Crystal	Symmetry	Case	Functional	Work function [eV]
Ni<sub>2</sub>Fe<sub>3</sub>Sn(PO<sub>4</sub>)<sub>6</sub>	R3, #146	(0001) surface, terminated by Fe (out of FeO<sub>3</sub>), with 3 O (out of FeO<sub>3</sub>) and 3 O beneath	r²SCAN	7.99
CeRu₄P₁₂ (2 1 1)	Im3̄	half a plane of P termination above P and CeRu₂	r²SCAN	4.18
CaCo<sub>2</sub>P<sub>2</sub>	I4/mmm, #139	(101) surface, P-terminated, with Co beneath	r²SCAN	4.78
FePt<sub>2</sub>Zn	P4/mmm, #123	(100) surface, terminated by half a layer of Pt, with FeZn beneath	r²SCAN	4.49
YNi<sub>4</sub>In	F-43m, #216	(110) surface, YNi<sub>2</sub>In-terminated, with 2 Ni beneath	r²SCAN	3.60
AgIn<sub>3</sub>As<sub>2</sub>Te<sub>2</sub>	P-4m2, #115	(101) surface, In-terminated, with As and In beneath	r2SCAN+rVV10	3.92
Zr<sub>5</sub>BN<sub>4</sub>	I4/m, #87	(100) surface, ZrN-terminated, with ZrN, ZrN and ZrB beneath	r²SCAN	2.18
MgZn2-type BaMg<sub>2</sub>	-	(10-10) surface, Ba<sub>2</sub>Mg-terminated, with 2 Mg beneath	r²SCAN	2.34
Ti<sub>5</sub>TaC<sub>5</sub>	C2/m, #12	(001) surface, Ti-terminated, with TiC beneath	r²SCAN	2.76
GdTiO<sub>3</sub>	Pnma, #62	(010) surface, O-terminated, with Ti beneath	r²SCAN	2.76
Co2AlSi2	P-3m1	(0001) surface, ending in Si over Co	r²SCAN	5.07
Ti<sub>3</sub>Cu<sub>3</sub>O	Fd-3m, #227	(100) surface, terminated by half a layer of Cu<sub>2</sub>O<sub>2</sub>, with 2 Cu beneath	r²SCAN	4.29
ScHf2NiIr2Al3	Amm2	(010) surface, ending in Al over Ir	r²SCAN	4.59
Y5Rh2In4	Pbam	(110) surface, ending in In over Y	r²SCAN	3.27
Heusler Co<sub>2</sub>MnSn	-	(111) surface, terminated by half a layer of Co, with Mn beneath	r²SCAN	4.05
MgTiZn<sub>2</sub>	P4/mmm, #123	(100) surface, TiZn-terminated, with MgZn beneath	r²SCAN	4.25